DFT results

Q: What does PET-OMat-S (machine-learned potential) give for orthorhombic RbTiSSe in No. 25?
A: The volume is 32.8 Å³/atom.